First-principles data

We ran PBE0-D3(BJ) on the gas-phase reaction SiF2I2 → SiF2 + I2 (remark: the same calculation in ωB97M-V missed its lab check on main-group barriers) and found that its ΔH‡_298 (single step) is 317.5 kJ mol⁻¹ and its S(TS) − S(reactants) at 298 K and 1 bar, single step is 29 J/(mol K).
We ran CCSD(T)//PBE0-D3(BJ) on the gas-phase reaction TiI4 + NH3 → TiI3(NH2) + HI (remark: not checked against measurements; the barrier from the reactants' complex may be much higher) and found that its enthalpy of activation, ΔH‡, at T = 298 K for a single step, with separated reactants as the zero of enthalpy is 67.6 kJ mol⁻¹.
When the gas-phase formation of Ga(CH₃)₂Cl and CH₄ from Ga(CH₃)₃ and HCl by protonolysis is calculated with r2SCAN-D4//ωB97X-D3(BJ) (remark: the same calculation in ωB97M-V missed its lab check on activation energies), the Δ‡H at 298 K (singlet PES, referenced to separated reactants) is -5.8 kJ mol⁻¹.
We ran PBE0-D3(BJ) on the gas-phase reaction SeMe2 + H2O → SeMe(OH) + CH4 (remark: not checked against measurements; the barrier from the reactants' complex may be much higher) and found that its enthalpy of activation, ΔH‡, at T = 298 K for a single step, with separated reactants as the zero of enthalpy is 333.9 kJ mol⁻¹ and its entropy of the transition state relative to the separated reactants at 298 K and 1 bar, single step is -139 J/(mol K).
When the gas-phase reaction MoH2Cp2 + SiCl(OSiH3)3 → MoH2CpCl + Si(OSiH3)3(cyclo[CHCHCHCHCH]) (second reactant: a molecular model of a chloride; surface modeled: silica) is calculated with r2SCAN-D4//ωB97X-D3(BJ) (remark: not checked against measurements; the saddle lies below the separated products), the Δ‡H at 298 K (singlet PES, referenced to separated reactants) is 175.5 kJ mol⁻¹.
When the gas-phase reaction WBr6 + H2O → WBr5(OH) + HBr is calculated with ωB97M-V//PBE0-D3(BJ) (remark: not checked against measurements; the barrier from the reactants' complex may be much higher), the enthalpy of activation, ΔH‡, at T = 298 K for a single step, with separated reactants as the zero of enthalpy is 71.4 kJ mol⁻¹, the one-step Gibbs free energy barrier at 298 K and 1 bar relative to the separated reactants is 111 kJ mol⁻¹, the one-step Gibbs free energy barrier at 500 K and 1 bar relative to the separated reactants is 139 kJ mol⁻¹ and the one-step Gibbs free energy barrier at 700 K and 1 bar relative to the separated reactants is 167 kJ mol⁻¹.
We ran PBE0-D3(BJ) on the gas-phase reaction Ni(dmamp)2 + HF → NiF(dmamp) + Hdmamp (dmamp: 1-dimethylamino-2-methyl-2-propoxo) (remark: not checked against measurements; the saddle lies below the separated products; a ground state's spin is unsure; the reactants first form a complex; the products need a change of spin; the barrier from the reactants' complex may be much higher) and found that its enthalpy of activation, ΔH‡, at T = 298 K for a single step, with separated reactants as the zero of enthalpy is -35.4 kJ mol⁻¹ and its entropy of the transition state relative to the separated reactants at 298 K and 1 bar, single step is -140 J/(mol K).
When the gas-phase reaction AsH2(SMe) → AsH + MeSH is calculated with ωB97M(2)//PBE0-D3(BJ) (remark: not checked against measurements; the products need a change of spin), the ΔH^‡(298 K), single step is 182.1 kJ mol⁻¹.